| Crystal | Space group | Functional | Remark | Electronic density of states near the Fermi level (within about 0.2 eV) [states/eV per atom] |
|---|---|---|---|---|
| ZrNb3Si4 | Pmmm, orthorhombic | DFT (PBEsol) | doubtful | 0.496 |